scheelite-type yttrium orthovanadate by r2SCAN → formation energy from the elements -3.27 eV per atom